First-principles data

Cl6Cr2Cs (Fd-3m, no. 227)
functional: PBE
formation energy from the elements: -1.3 eV atom⁻¹

CdNa2Se2 (Cc, no. 9)
functional: a learned potential, which relaxed it where DFT didn't
V (MLIP-relaxed): 25.50 Å³ per atom
formation energy E_f from a purely MLIP-based relaxation: -1.048 eV atom⁻¹
energy above hull (E_hull) from relaxation with only a machine learning interatomic potential: 29 meV per atom

Cl4S2Se8 (P1, no. 1)
functional: r2SCAN+rVV10
formation energy from the elements: -0.1 eV atom⁻¹

Fe6GaPt (Fm-3m, no. 225)
functional: r2SCAN
maximum magnetic moment on an individual atom: 2.92 μ_B
magnetisation μ_0M: 1.95 T
abs((N_↑ − N_↓)/(N_↑ + N_↓)) at E_F: 58 %
energetic preference for ferromagnetism over the lowest-lying alternative ordering: 150 meV per magnetic atom

H3HfMn (Cmcm, no. 63)
functional: PBEsol+DMFT at 600 K with a fixed double counting, paramagnetic
DMFT gap in the paramagnetic phase: 0.0 eV
m*/m_DFT from DMFT: 1.8
Sommerfeld coefficient γ per formula unit from DMFT: 10.7 mJ/(mol K²)
instantaneous local moment (DFT+DMFT): 1.87 μ_B
long-lived local magnetic moment (DMFT): 0.6 μ_B

CeIn2Pt (Cmcm, no. 63)
functional: PBE
net magnetic moment μ: 0.0 μ_B/atom

RbV2HTe2 (P4/mmm)
functional: r2SCAN
calculated density: 5.15 g cm⁻³
energy above the lowest-energy combination of other phases: -65 meV per atom
cohesive energy per atom: 3.58 eV atom⁻¹

Mg(OH)2·H2O (P21, no. 4)
functional: r2SCAN+D3
formation energy from the elements: -1.5 eV atom⁻¹